Computed values

We ran HSE06, with r2SCAN's spin-orbit correction on CaSnWO₆ (P312, no. 149) (wavelength: 193, thickness: 2000, diameter: 80, bias: 5, gap: HSE06, bands: semilocal) and found that its calculated absorber energy bandgap (E_g) in the photodiode is 4.06 eV.

When DyMnNi₄ (F4̄3m, no. 216) (double counting: fixed, bands: r2scan, kelvin: 600) is calculated with r2SCAN+DMFT at 600 K with a fixed double counting, paramagnetic, with an assumed rate for phonons (remark: with mostly assumed scattering), the dc resistivity ρ at T = 600 K (DMFT) is 75 μΩ-cm and the DMFT Seebeck coefficient at 600 K is 21 uV/K.